Computed values

zircon ScVO$_4$, substitutional tantalum on the vanadium site, 1 of 6 replaced by DFT (r2SCAN) -> substitution energy E$_{sub}$ -0.6 eV
AuGaS$_2$ (Cc), (010) surface plane, 8.4 Å slab by hybrid DFT (HSE06) -> mean nearest-neighbour (NN) spacing 2.257 Å, distance between the top and bottom atomic planes of the slab 7.927 Å, shortest interatomic contact 2.148 Å
Na$_2$PbCdCl$_6$ (R3), substitutional magnesium on the sodium site (site 1 of 2), 1 of 8 replaced by DFT (r2SCAN) -> lattice parameter a 6.949 Å, cell length c 19.10 Å, mean dopant–neighbour distance over the 6 closest atoms 2.542 Å, volumetric strain based on volume per atom 0.080 %
Mo$_2$S$_2$SeTe (Pm), 2D form, thickness 1 layer by DFT (r2SCAN) (remark: doubtful: it includes the strain energy of another functional's geometry) -> E$_f$ -0.7 eV/atom
In$_3$Sb$_2$ (P-3m1), (10-10) surface plane, 17.0 Å slab by DFT-PBEsol -> WF 4.3 eV
Ta$_8$RuAlC$_6$ (P-6m2), substitutional scandium on the tantalum site (site 2 of 4), 12.5% Sc doping by r2SCAN-L -> average DOS within approximately ±0.4 eV of the Fermi level 0.375 states/eV per atom
Ti$_2$HgBr$_4$ (C2/m), (010) surface plane, 8.6 Å slab by DFT-PBEsol -> surface energy 0.4 J m⁻²
Ti$_3$Mo$_2$ (R-3m), (0001) surface plane, 13.7 Å slab by HSE12s (remark: doubtful: it includes the strain energy of another functional's geometry) -> surface energy 2.6 J m⁻²
GaSi$_3$C$_3$N (Pm), neutral gallium vacancy, cell size N$_{atoms}$ = 32 by DFT (r2SCAN) -> average displacement of first-nearest-neighbor atoms away from the defect site 0.144 Å, max. displacement of host atoms 0.171 Å
Au3O4 (P21/c), (010) surface, 13.6 Å film by r2SCAN+rVV10 -> surface energy 1.1 J m⁻²
V$_4$MoRh$_5$ (P4/mmm) by DFT-PBEsol -> bulk modulus B 266 GPa
Sn$_3$S$_2$Se$_4$, 2D form by hybrid DFT (HSE06) -> ionisation energy 6.6 eV
tetragonal SrTiO$_3$ (I4/mcm), substitutional hydrogen on the titanium site, 1 of 8 replaced by DFT (r2SCAN) -> lattice parameter a 5.496 Å, cell length c 7.891 Å, mean dopant–neighbour distance over the 6 closest atoms 2.014 Å, volumetric strain based on volume per atom 0.004 %
SnPtGe (F-43m), neutral germanium vacancy, 24-atom supercell, referenced to the pure elements by rSCAN (remark: doubtful: it includes the strain energy of another functional's geometry) -> formation energy 0.1 eV
YC (C2/m), (010) surface, 8.7 Å film by HSE12s -> WF 3.2 eV
Be2Hf (P6/mmm) by DFT (r2SCAN) -> lattice parameter a 3.775 Å, cell length c 3.168 Å, D$_{calc}$ 8.345 g/cc, mean nearest-neighbour (NN) spacing 2.351 Å, shortest interatomic contact 2.180 Å; vs observed: a = 3.783, c = 3.163 Å (AlB2 type, X-ray diffraction), density 8.322 g/cm³ (X-ray density)
Y6CuSe3S2 (C2/m), C substituting for S, 1 in 8 by SG4 (remark: doubtful: it includes the strain energy of another functional's geometry) -> substitution energy E$_{sub}$ 3.2 eV
TiTe (P4/nmm), 2D form, 3-layer by HISS -> average DOS within approximately ±0.2 eV of the Fermi level 0.399 states/eV per atom
Ba$_2$Ag$_2$AsSb (P-6m2), substitutional germanium on the arsenic site, 1 of 4 replaced by hybrid DFT (HSE06) -> substitution energy E$_{sub}$ 1.6 eV
HgCoS2 (R-3m) by DFT (r2SCAN) -> average DOS within approximately ±0.4 eV of the Fermi level 0.468 states/eV per atom
Cu2HfSe2S (P21/m) by DFT-PBEsol (remark: doubtful: the gap is so narrow that the bands may be inverted) -> hole conductivity effective mass (directional harmonic mean) 0.335 m0
Ti$_3$NbCo$_4$ (P4/mmm) by PBEsol+DMFT -> maximum PM-phase persistent d-shell moment 0.323 Bohr magnetons, largest equal-time local magnetic moment of any d shell 1.753 Bohr magnetons, quasiparticle mass renormalisation 1.464
TaW3S7Te (P3m1), neutral S interstitial, 36-atom cell by optB88-vdW (remark: doubtful: the cells may differ in a second way, such as a distortion that only some of them made, so their differences needn't come from the stated change) -> average DOS within approximately ±0.4 eV of the Fermi level 0.232 states/eV per atom
Pt3Ag5 (P4/mmm), neutral Pt vacancy (next to 4 Ag and 8 Pt), 32-atom cell, Pt-rich by DFT-PBEsol (remark: doubtful) -> formation energy 1.1 eV